First-principles data

Within harmonic transition-state theory on RPBE//rev-vdW-DF2, the MoH* + H* → Mo* + H2* step on the Si-terminated (110) facet of Mo3Si (remark: the saddle is only one stage's, and another may be higher; DFT didn't follow the whole path) is found to have a log10(kf/s⁻¹) at 200 °C, per site at unit coverages of 6.2, a log10(kf/s⁻¹) at 300 °C, per site at unit coverages of 7.5, a log10(kf/s⁻¹) at 400 °C, per site at unit coverages of 8.4 and a log10 of the site-normalized backward rate constant in s⁻¹ at unit coverages, 300 °C of 7.6.

Within harmonic transition-state theory on r²SCAN+rVV10//rev-vdW-DF2, the reaction CHCCHO* + O* → CHCCO* + OH* on Cu(111) (remark: the same calculation in rev-vdW-DF2 missed its lab check on barriers) is found to have a log10(kf/s⁻¹) at 200 °C, per site at unit coverages of 2.4, a log10(kf/s⁻¹) at 300 °C, per site at unit coverages of 4.4, a log10(kf/s⁻¹) at 400 °C, per site at unit coverages of 5.8 and a log10 of the site-normalized backward rate constant in s⁻¹ at unit coverages, 300 °C of 1.9.

Within harmonic transition-state theory on r²SCAN+rVV10//rev-vdW-DF2, C2H2* dissociation to 2 CH* on Ru(0001) pre-covered with 3.9 O atoms/nm² (1.02 nm² surface supercell) (remark: the same calculation in rev-vdW-DF2 missed its lab check on clean surfaces' barriers) is found to have a base-10 logarithm of the forward reaction rate constant in s⁻¹ at 200 °C of 3.1, a base-10 logarithm of the forward reaction rate constant in s⁻¹ at 300 °C of 4.8, a base-10 logarithm of the forward reaction rate constant in s⁻¹ at 400 °C of 6.0 and a log10 of the site-normalized backward rate constant in s⁻¹ at unit coverages, 300 °C of 5.0.

the decomposition of surface-bound MoBr2 to surface-bound MoBr and bromine adatom on Mo(110) was studied in harmonic transition-state theory on rev-vdW-DF2 (remark: this method missed its lab check on barriers; the barrier may be too low, as DFT didn't follow the whole path), where its base-10 logarithm of the forward reaction rate constant in s⁻¹ at 200 °C equals 10.0, its base-10 logarithm of the forward reaction rate constant in s⁻¹ at 300 °C equals 10.5, its base-10 logarithm of the forward reaction rate constant in s⁻¹ at 400 °C equals 10.8 and its log10 of the site-normalized backward rate constant in s⁻¹ at unit coverages, 300 °C equals 9.8.